SiGe5 (P-4m2) by SOGGA => formation energy 0.01 eV/atom
AgHg2InTe3Se (Cm) by MS0 => formation energy -0.28 eV/atom
Au2Pd2In (C2/m) by hybrid DFT (HSE06) => formation energy -0.41 eV/atom
Mg2HgGe (Fm-3m) by PET-MAD-S 1.6 (machine-learned potential) => formation energy -0.14 eV/atom
Sr4PBiO (I4mm) by hybrid DFT (HSE06) => formation energy -1.62 eV/atom
SrSi4O9 (P-6c2) by DFT (r2SCAN) => formation energy -3.08 eV/atom
Ga2AlPAs2 (Cm) by MS-PBEl (remark: doubtful: it includes the strain energy of another functional's geometry) => formation energy -0.44 eV/atom
MgMoRh2 (P4/mmm) by BLYP => formation energy -0.40 eV/atom
ScZrIr2 (Cmmm) by DFT (PBEsol) => formation energy -0.90 eV/atom
Ba3BeN2O (P4/mmm) by DFT (r2SCAN) => formation energy -1.39 eV/atom
Mg3ZnO4 (P4/nmm) by DFT-LDA (remark: doubtful: it includes the strain energy of another functional's geometry) => formation energy -2.81 eV/atom
Fr2AgGaF6 (Fm-3m) by PBEsol+SOC (remark: doubtful: it includes the strain energy of another functional's geometry) => formation energy -2.39 eV/atom